Calculated properties

1. beta-gallium oxide (space group C2/m), calcium incorporated on the gallium sublattice neighboring magnesium incorporated on the gallium sublattice, most stable configuration of each charge state: HSEsol (remark: the pair may not be bound; the supercell may bias an open shell's anisotropy; not checked against measurements) slope of the formation energy with tensile biaxial strain in the (001) plane (charge -1, Fermi level at the valence band top) -293 meV/%, slope of the formation energy with tensile strain under uniaxial stress along [100] (charge -1, Fermi level at the valence band top) -66 meV/%
2. monoclinic hafnium oxide (space group P21/c), lanthanum incorporated on the hafnium sublattice neighboring a lithium interstitial defect, most stable configuration of each charge state: HSE06 hybrid DFT (remark: the supercell may bias an open shell's anisotropy; not checked against measurements) slope of the formation energy with tensile biaxial strain in the (001) plane (charge +2, Fermi level at the valence band top) -244 meV/%, slope of the formation energy with tensile strain under uniaxial stress along [100] (charge +2, Fermi level at the valence band top) -16 meV/%